DFT results

CdO in Fm-3m, (001) surface, 14.1 Å film by DFT (r2SCAN) → electron affinity 4.7 eV
TiBiRu2O6 in R3 by DFT-PBEsol → largest single-site spin moment (m_max) 0.470 Bohr magnetons
Ga3Al2As5 in Imm2 by DFT (LDA) → calculated minimum direct band gap 0.535 eV [measured: Al0.40Ga0.60As (alloy, F-43m): band gap = 1.92 eV (film, 296 K, band-edge photoluminescence peak energy, composition by AES)]
ordered InTe0.5Se0.5 in R3m, nanosheet, 2 layers by r2SCAN+D3(BJ) → calculated bandgap energy 1.2 eV
YNbSi4 in Amm2, neutral C_i center, 30-atom cell, from the pure elements by DFT (r2SCAN) (remark: doubtful: it includes the strain energy of another functional's geometry) → energy of formation 3.0 eV
ordered Ta0.5Nb0.5N in Imm2, (010) face, 4.3 Å film by DFT (LDA) → average nearest-neighbor distance 2.051 angstrom, z_max − z_min of the slab's atomic positions 2.854 angstrom, minimum distance between any two atoms 2.008 angstrom
PdNiGe2 in Pmn21, (100) face, 7.0 Å film by DFT (LDA) (remark: doubtful: it includes the strain energy of another functional's geometry) → γ_surf 1.6 J/m²
VCrO2Cl2 in Pmm2, nanosheet, 2 layers by LDA+U (remark: doubtful) → IP 6.4 eV